DFT results

BiMgSiBO₆ (P2₁/c)
functional: r²SCAN with the gap of HSE06, with independent particles
highest principal long-wave refractive index: 1.97
energy of the single oscillator that stands for its dispersion: 9.5 eV

SiB₆As (P1̄)
functional: r²SCAN+rVV10 with the gap of HSE06, with independent particles
highest principal long-wave refractive index: 2.82
energy of the single oscillator that stands for its dispersion: 6.4 eV

MgBe7Te8 (C2)
functional: r²SCAN+rVV10 with the gap of HSE06, with independent particles
highest principal long-wave refractive index: 2.58
energy of the single oscillator that stands for its dispersion: 6.1 eV

thorium silicate (ThSiO₄) (I4₁/a)
functional: r²SCAN with the gap of HSE06, with independent particles
highest principal long-wave refractive index: 1.89
energy of the single oscillator that stands for its dispersion: 11.9 eV

MgHfTeO6 (P42nm)
functional: r²SCAN with the gap of HSE06, with independent particles
highest principal long-wave refractive index: 1.96
energy of the single oscillator that stands for its dispersion: 10.4 eV

B₂₂P₃S₄ (P3̄m1)
functional: r²SCAN with the gap of HSE06, with independent particles
highest principal long-wave refractive index: 2.68
energy of the single oscillator that stands for its dispersion: 5.2 eV

BiMgBeO₂(AsO₄) (P2₁/c)
functional: r²SCAN with the gap of HSE06, with independent particles
highest principal long-wave refractive index: 1.96
energy of the single oscillator that stands for its dispersion: 9.4 eV

B6As2P (Fddd)
functional: r²SCAN+rVV10 with the gap of HSE06, with independent particles
highest principal long-wave refractive index: 3.28
energy of the single oscillator that stands for its dispersion: 4.0 eV